First-principles data

[HSE12] Ba2Sn3O8 (C2/m): mean electron effective mass = 0.37 m_e